Simulation summary

rVV10 run on rhombohedral CdSiSeTe2 (R3m) (remark: doubtful: the k-mesh, or the interpolation on it, may be too coarse) finished: density of states within about 0.2 eV of the Fermi level = 0.469 states/eV per atom
r2SCAN+D3(BJ) run on SnCuO2 (P4mm) finished: density of states within about 0.2 eV of the Fermi level = 0.380 states/eV per atom, mean Fermi velocity = 3.756 10⁵ m/s
GGA-PBE run on hexagonal ordered Hf0.5Zr0.5Ni3 (P-6m2) finished: density of states within about 0.2 eV of the Fermi level = 0.264 states/eV per atom
rSCAN run on orthorhombic Pb2Zn3Ni3 (Pmm2), cell parameters taken from Ni3Zn3Sn2 finished: density of states within about 0.2 eV of the Fermi level = 0.423 states/eV per atom
GGA-PBE run on Hf2Zr2CN3 (Imm2), -2% biaxial strain in the (010) plane finished: density of states within about 0.2 eV of the Fermi level = 0.253 states/eV per atom
LDA run on ScBiFe2O6 (R3), no spin (remark: doubtful) finished: density of states within about 0.2 eV of the Fermi level = 0.879 states/eV per atom, energy relative to the ferromagnetic start = 38.42 meV per Fe atom
LDA run on β-SrSi2 (I41/amd) finished: density of states within about 0.2 eV of the Fermi level = 0.277 states/eV per atom
r2SCAN+rVV10 run on ReVS2Se2 (P3m1), at 1.5 GPa finished: density of states within about 0.2 eV of the Fermi level = 0.868 states/eV per atom
GGA-PBE run on orthorhombic AlRe2Y2Sb (Amm2), cell parameters taken from Y2Mn2AlSb finished: density of states within about 0.2 eV of the Fermi level = 0.613 states/eV per atom
GGA-PBE run on tetragonal Sn2Ru (I4/mcm), at p = 20 GPa finished: density of states within about 0.2 eV of the Fermi level = 0.560 states/eV per atom
GGA-PBEsol run on NiZnSb (F-43m), +0.5% uniaxial strain along [111] finished: density of states within about 0.2 eV of the Fermi level = 0.372 states/eV per atom, mean Fermi velocity = 8.528 10⁵ m/s, energy relative to the unstrained cell = 0.128 meV/atom, uniaxial stress, positive in tension = 0.551 GPa
AM05 run on NbCr2Si6 (C222), +2% biaxial strain in the (001) plane finished: density of states within about 0.2 eV of the Fermi level = 0.428 states/eV per atom
AM05 run on cubic Na (Im-3m) finished: density of states within about 0.2 eV of the Fermi level = 0.465 states/eV per atom, mean Fermi velocity = 10.63 10⁵ m/s
LAK run on orthorhombic ordered Hf0.5Ti0.5B (Pmc2_1), -4.5% biaxial strain parallel to (001), zero out-of-plane strain finished: density of states within about 0.2 eV of the Fermi level = 0.388 states/eV per atom
PW91 run on tetragonal MoZrN2 (P4/mmm) finished: density of states within about 0.2 eV of the Fermi level = 0.643 states/eV per atom, mean Fermi velocity = 5.119 10⁵ m/s
optB86b-vdW run on tetragonal BiTh2N2 (I4/mmm), at p = 4 GPa finished: density of states within about 0.2 eV of the Fermi level = 0.198 states/eV per atom
GGA-PBE run on orthorhombic LaNaSi4 (Pmmm) finished: density of states within about 0.2 eV of the Fermi level = 0.527 states/eV per atom
LDA run on tetragonal NiCo2Si6 (I4/mmm) finished: density of states within about 0.2 eV of the Fermi level = 0.259 states/eV per atom
GGA-PBEsol run on monoclinic Zn4ZrSrSb4 (P2/m), under biaxial strain of +3% in the (001) plane finished: density of states within about 0.2 eV of the Fermi level = 0.516 states/eV per atom
GGA-PBE run on B11 CuTi, at p = 16 GPa finished: density of states within about 0.2 eV of the Fermi level = 0.562 states/eV per atom, mean Fermi velocity = 4.033 10⁵ m/s
GGA-PBEsol run on orthorhombic Al5Ni (Amm2) finished: density of states within about 0.2 eV of the Fermi level = 0.438 states/eV per atom
SCC-DFTB (tight binding) run on hcp Ag, under biaxial strain of +0.75% in the (11-20) plane finished: density of states within about 0.2 eV of the Fermi level = 0.354 states/eV per atom, mean Fermi velocity = 11.18 10⁵ m/s, energy relative to the unstrained cell = 0.796 meV/atom, mean in-plane stress, positive in tension = 0.647 GPa
GGA-PBE run on orthorhombic NiCuMnFe (Pmmm) (remark: not the ground state) finished: density of states within about 0.2 eV of the Fermi level = 0.926 states/eV per atom, mean Fermi velocity = 3.179 10⁵ m/s, spin polarisation near the Fermi level = -19.38 %, largest spin moment on one atom = 3.101 μB
GGA-PBE run on hexagonal MoNiP2 (P6_3/mmc) finished: density of states within about 0.2 eV of the Fermi level = 0.309 states/eV per atom
GGA-PBEsol run on SbVSe4, isolated sheet, in-plane uniaxial ε = +1.6%, ⊥ shortest lattice translation finished: density of states within about 0.2 eV of the Fermi level = 0.472 states/eV per atom, spin polarisation near the Fermi level = 39.23 %, largest spin moment on one atom = 0.412 μB, energy relative to the unstrained cell = 1.009 meV/atom, uniaxial stress, positive in tension = 0.751 N/m
GGA-PBEsol run on breithauptite (NiSb) (P6_3/mmc), under biaxial strain of +2% in the (0001) plane finished: density of states within about 0.2 eV of the Fermi level = 0.571 states/eV per atom, mean Fermi velocity = 5.648 10⁵ m/s, energy relative to the unstrained cell = 8.376 meV/atom, mean in-plane stress, positive in tension = 3.916 GPa
revTPSS run on L11 NiCu finished: density of states within about 0.2 eV of the Fermi level = 0.840 states/eV per atom, mean Fermi velocity = 3.542 10⁵ m/s
r²SCAN run on tetragonal PbNbSr2O6 (P4/mmm) finished: density of states within about 0.2 eV of the Fermi level = 0.052 states/eV per atom
LDA run on Cu2Fe2AsSb (P4mm) finished: density of states within about 0.2 eV of the Fermi level = 0.700 states/eV per atom, spin polarisation near the Fermi level = -16.87 %, largest spin moment on one atom = 2.156 μB
GGA-PBEsol run on tetragonal TiHf2N2O (I4/mmm) finished: density of states within about 0.2 eV of the Fermi level = 0.469 states/eV per atom
LAK run on orthorhombic AgCoW2 (Pmmm) finished: density of states within about 0.2 eV of the Fermi level = 0.628 states/eV per atom, mean Fermi velocity = 4.165 10⁵ m/s, spin polarisation near the Fermi level = 17.89 %, largest spin moment on one atom = 1.783 μB
SCAN run on L12 Ni3Mn (Pm-3m) finished: density of states within about 0.2 eV of the Fermi level = 0.463 states/eV per atom, mean Fermi velocity = 4.842 10⁵ m/s, spin polarisation near the Fermi level = -25.26 %, largest spin moment on one atom = 3.648 μB; vs lab value: ordered moment 3.18 μB (for Mn, ordered alloy, average Mn moment)